Computed values

Formula & Symmetry & System & Functional & Remark & Result \\
\hline
tetragonal SrTiO3 & I4/mcm & Mn on Ti's site, charge -1, spin 2, about C1 symmetry, nucleus: Ti with 6 O at 1.80 to 2.05 Å, 3.89 Å from the atom with the most spin & DD-PBE0 on HSE06 geometries & hardly checked against measurements for such a metal; some of the distortion may be the host's own & A$_{iso}$(⁴⁷Ti) -0.86 MHz; ⁴⁷Ti anisotropic hyperfine coupling b (A∥ = a + 2b) -0.22 MHz \\
anatase (TiO$_{2}$) & - & vanadium atom occupying a Ti lattice site, charge 0, spin 1/2, about Cs symmetry, nucleus: Ti with 6 O at 1.90 to 1.99 Å, 3.77 Å from the atom with the most spin, mean of 2 alike & PBEsol on HSE06 geometries & hardly checked against measurements for such a metal & A$_{iso}$(⁴⁷Ti) 0.37 MHz; ⁴⁷Ti anisotropic hyperfine coupling b (A∥ = a + 2b) -0.38 MHz \\
monoclinic HfO$_{2}$ & P2$_{1}$/c & Mg–Ti defect pair (Mg$_{Hf}$–Ti$_{Hf}$), charge -1, spin 1/2, about C1 symmetry, nucleus: Ti with 7 O at 1.78 to 2.40 Å, part of the defect, 4.2 Å from the atom with the most spin & DD-PBE0 on HSE06 geometries & transition-metal guests' couplings missed their lab check; this charge is never the stable one & A$_{iso}$(⁴⁷Ti) -0.04 MHz; ⁴⁷Ti anisotropic hyperfine coupling b (A∥ = a + 2b) -0.05 MHz \\
AlN & - & Mg–Ti defect pair (Mg$_{Al}$–Ti$_{Al}$), charge +1, spin 1/2, about Cs symmetry, nucleus: Ti with 4 N at 1.88 to 1.93 Å, part of the defect, 4.99 Å from the atom with the most spin & PBEsol on HSE06 geometries & transition-metal guests' couplings missed their lab check & A$_{iso}$(⁴⁷Ti) -0.39 MHz; ⁴⁷Ti anisotropic hyperfine coupling b (A∥ = a + 2b) -0.10 MHz \\
monoclinic ZrO2 & P21/c & Mg on Zr's site next to Ti on Zr's site, charge -1, spin 1/2, about C1 symmetry, nucleus: Ti with 7 O at 1.78 to 2.51 Å, part of the defect, 4.22 Å from the atom with the most spin & DD-PBE0 on HSE06 geometries & transition-metal guests' couplings missed their lab check; this charge is never the stable one & A$_{iso}$(⁴⁷Ti) -0.02 MHz; ⁴⁷Ti anisotropic hyperfine coupling b (A∥ = a + 2b) -0.05 MHz \\
hafnon (HfSiO$_{4}$) & - & Al–Ti defect pair (Al$_{Si}$–Ti$_{Hf}$), charge +1, spin 1, about C1 symmetry, nucleus: Ti with 8 O at 1.94 to 2.35 Å, part of the defect, 4.49 Å from the atom with the most spin & HSE06 hybrid DFT & transition-metal guests' couplings missed their lab check; much of the isotropic part may be the PAW potential's error; the orbital term is left out, and may be large & A$_{iso}$(⁴⁷Ti) 1.92 MHz \\
β-Ga2O3 & C2/m & Ca on Ga's site next to Ti on Ga's site, charge +1, spin 1/2, on the Ga site with 6 O at a mean 2.00 Å and the Ga site with 6 O at a mean 2.00 Å, about C1 symmetry, nucleus: Ti with 6 O at 1.81 to 2.11 Å, part of the defect, 5.12 Å from the atom with the most spin & PBEsol on HSE06 geometries & transition-metal guests' couplings missed their lab check & A$_{iso}$(⁴⁷Ti) 0.03 MHz; ⁴⁷Ti anisotropic hyperfine coupling b (A∥ = a + 2b) -0.02 MHz \\
4H-SiC & - & P–Ti defect pair (P$_{C}$–Ti$_{Si}$), 4H polytype, charge 0, spin 1/2, on the quasi-cubic site of C and the quasi-cubic site of Si, about Cs symmetry, nucleus: Ti with 4 C at 1.97 to 2.40 Å, 1 P at 2.36 Å and 1 Si at 2.63 Å, part of the defect and with the most spin & PBEsol on HSE06 geometries & transition-metal guests' couplings missed their lab check; not fully relaxed; much of the isotropic part may be the PAW potential's error; the orbital term is left out, and may be large & A$_{iso}$(⁴⁷Ti) 17.8 MHz \\